DFT results

We ran PBE0@PBE on W₃MoS₅Se₃ [Pm, monoclinic] and found that its calculated min. direct gap is 2.460 eV.

We ran PET-OMat-S (machine-learned potential) on Al₂NP [P3m1, trigonal] (ε_biax = -2% in the (0001) plane) and found that its frequency of the lowest Γ-point optical mode (negative values denote imaginary frequencies) is 186.0 1/cm.

We ran GGA-PBE on ZrTi₂NbSi₈ [Pm, monoclinic] and found that its electronic DOS in a window of about ±0.4 eV centered on the Fermi energy is 0.361 states/eV per atom.

We ran rev-vdW-DF2 on NbSnSe2Te2 [P2/m] (-3% biaxial strain in the (001) plane) and found that its electronic DOS in a window of about ±0.2 eV centered on the Fermi energy is 0.462 states/eV per atom, its E_strain is 11.76 meV per atom and its half-trace of the in-plane stress tensor (compression negative) is -2.334 GPa.

When VCo₃GeSi₃ [R3, rhombohedral] is calculated with GGA-PBE, the formation energy per atom is -0.37 eV per atom.

When Pb₃C₂Ge [I4̄m2, tetragonal] is calculated with GGA-PBE, the mean atomic volume is 23.7 Å³ per atom.

When SrTiO₃ [Amm2, orthorhombic] is calculated with GW (G0W0 from PBE), the calculated min. direct gap is 3.815 eV. Experimentally, SrTiO3 (cubic perovskite, Pm-3m) has a smallest direct gap of 3.75 eV.

We ran GGA-PBE on Cd₃Zn₃C₂Te₂ [Cmm2, orthorhombic] (ε_biax = +2.4% in the (001) plane) and found that its calculated band gap is 0.00 eV.